Computed values

Within hybrid DFT (HSE06), Mo3Cr2N5 (space group P-6m2) is found to have a D(E) averaged from about 0.4 eV below to about 0.4 eV above E_F of 0.552 states/eV per atom. monoclinic AuPd2Pt (space group C2/m, monoclinic) was studied in r²SCAN+SOC, where its D(E) averaged from about 0.4 eV below to about 0.4 eV above E_F equals 1.149 states/eV per atom. A sodium dopant on a magnesium site in rhombohedral Mg2MnS8Sc3 (space group R-3m, rhombohedral) (site fraction 1/4) was studied in DFT (r2SCAN), where its D(E) averaged from about 0.4 eV below to about 0.4 eV above E_F equals 0.100 states/eV per atom, its DOS spin polarization near E_F equals 93.63 %, its total spin magnetic moment of the cell equals 7 Bohr magnetons and its largest atomic spin magnetic moment equals 3.928 Bohr magnetons. Within DFT-PBEsol, Sb substituting for Si in FeSi2 (space group P4/mmm) (1 in 36) is found to have a D(E) averaged from about 0.4 eV below to about 0.4 eV above E_F of 0.445 states/eV per atom.